{"formula": "ordered CaHf0.5Zr0.5O3", "sg": "P21/c, No. 14", "xc": "r²SCAN", "maximum phonon frequency [cm^-1]": 782, "mean phonon frequency [cm^-1]": 324, "Debye temperature from the first moment of the phonon density of states [K]": 621, "largest gap in the phonon spectrum [cm^-1]": 137, "zero-point energy [meV per atom]": 60.2, "specific heat capacity at constant volume c_V (T = 298 K) [J/(g K)]": 0.448}
{"formula": "Ag2SiS3", "sg": "Cc, No. 9", "xc": "r²SCAN", "maximum phonon frequency [cm^-1]": 608, "highest zone-centre LO frequency [cm^-1]": 608}
{"formula": "CsHoZnTe3", "sg": "Cmcm, No. 63", "xc": "r2SCAN+rVV10", "maximum phonon frequency [cm^-1]": 198, "highest zone-centre LO frequency [cm^-1]": 198, "mean phonon frequency [cm^-1]": 96, "Debye temperature from the first moment of the phonon density of states [K]": 184, "largest gap in the phonon spectrum [cm^-1]": 0, "zero-point energy [meV per atom]": 17.9}
{"formula": "MgTaV2O6", "sg": "P1, No. 1", "xc": "r2SCAN+U", "maximum phonon frequency [cm^-1]": 719, "highest zone-centre LO frequency [cm^-1]": 719, "mean phonon frequency [cm^-1]": 375, "Debye temperature from the first moment of the phonon density of states [K]": 719, "largest gap in the phonon spectrum [cm^-1]": 15, "zero-point energy [meV per atom]": 69.7}
{"formula": "gallosilicate sodalite Na4Ga3Si3O12Cl", "xc": "r²SCAN", "maximum phonon frequency [cm^-1]": 1051, "mean phonon frequency [cm^-1]": 412, "Debye temperature from the first moment of the phonon density of states [K]": 790, "largest gap in the phonon spectrum [cm^-1]": 253, "zero-point energy [meV per atom]": 76.6, "specific heat capacity at constant volume c_V (T = 298 K) [J/(g K)]": 0.670}
{"formula": "Fe(H2PO4)3", "sg": "R-3c, No. 167", "xc": "r2SCAN+U", "remark": "has imaginary modes", "maximum phonon frequency [cm^-1]": 3648, "highest zone-centre LO frequency [cm^-1]": 3648}
{"formula": "AuF", "sg": "Pnma", "xc": "r2SCAN+rVV10", "remark": "may be too low, without LO-TO splitting", "maximum phonon frequency [cm^-1]": 425}
{"formula": "MoPO4", "sg": "Cmcm, No. 63", "xc": "r2SCAN+U", "maximum phonon frequency [cm^-1]": 1207, "mean phonon frequency [cm^-1]": 499, "Debye temperature from the first moment of the phonon density of states [K]": 957, "largest gap in the phonon spectrum [cm^-1]": 188, "zero-point energy [meV per atom]": 92.7, "specific heat capacity at constant volume c_V (T = 298 K) [J/(g K)]": 0.506}